Simulation summary

Mn2Fe3Rh3 (space group P-4m2) | r²SCAN | largest atom-resolved magnetic moment 3.74 μB | saturation magnetisation μ_0M_s 2.08 T | spin polarization ratio at the Fermi energy (absolute value) 35 % | E(lowest non-FM order) − E(FM) 44 meV per magnetic atom
Cu24MgAl7S32 (space group Cmm2) | r²SCAN | calculated density 3.99 g/cc | signed distance to the hull of all other phases (positive above) 8 meV/atom | cohesion energy 3.99 eV atom⁻¹ | N(E_F) 0.59 per eV per atom
platinum beryllium silicide Pt5BeSi2 (space group P4/nmm, tetragonal), (102) face | r²SCAN | work function φ 5.0 eV
GaAl2Sb3 (space group Cc), (33-1) surface | r2SCAN+rVV10 | surface energy per unit area 0.7 J/m^2
iron beryllium gallium silicide Fe6Be3Ga2Si5 (space group P4/mmm, tetragonal), (110) face | PBEsol | surface energy per unit area 1.9 J/m^2
hafnium titanium oxide Hf2TiO6 (space group C2/c, monoclinic) | r²SCAN | calculated energy gap 3.6 eV
YbBe2P2 (space group P-3m1), temperature: 300, grain: 50 | Boltzmann equation in PET-OMat, on a structure that the potential relaxed and DFT didn't | orientationally averaged κ_ph at T = 300 K from the BTE with MLIP force constants 29.90 W/mK | κ_ph at 300 K along the most thermally conductive direction, from the BTE using a machine learning potential (MLP) 36.20 W/mK | smallest principal value of the MLIP-based BTE lattice thermal conductivity tensor at 300 K 17.28 W/mK | anisotropy factor κ_lat(max)/κ_lat(min) at T = 300 K from the BTE with MLIP force constants 2.09 | κ_L,avg (300 K, isotopically pure, BTE, MLIP) 30.42 W/mK | average phonon broadening relative to mode frequency at 300 K from the BTE with a machine-learning force field 0.97 %
beryllium cobalt oxide BeCo2O4 (space group P6_3mc, hexagonal) | r2SCAN+U+rVV10 | magnetization M 0.0 μB/atom
barium palladium antimonide BaPd5Sb4 (space group P4/n, tetragonal) | r²SCAN | calculated energy gap 0.0 eV
manganese iron sulfide MnFeS2 (space group P-3m1, trigonal), (01-11) face | r²SCAN | surface energy per unit area 0.4 J/m^2
indium chromium sulfide InCrS3 (space group R-3, rhombohedral), temperature: 300 | r²SCAN | proportion of heat-carrying phonon scattering due to four-phonon interactions in an r2SCAN BTE calculation at 300 K 5.9 % | phonon mean free path at 50% cumulative lattice thermal conductivity at 300 K (BTE, r2SCAN) 93.8 nm
TiPdSn intermetallic (space group P-4m2, tetragonal), (111) face | PBEsol (remark: may be polar) | surface energy per unit area 1.7 J/m^2